First-principles data

[PET-OMat-S (machine-learned potential)] NaGdSe2 (R-3m), -1.6% biaxial strain in the (0001) plane: strain energy Es = 4.053 meV atom⁻¹, direction-averaged in-plane stress σip (positive for tension) = -1.519 GPa